compound, symmetry, method, result
Au3 Cu1 Sn4, #164, PET-OMat-S (machine-learned potential), frequency of the lowest Γ-point optical mode (negative values denote imaginary frequencies) 36.60 cm-1
Se1 Ta3 Te5, #8, PBE, average DOS within approximately ±0.2 eV of the Fermi level 0.546 states/eV per atom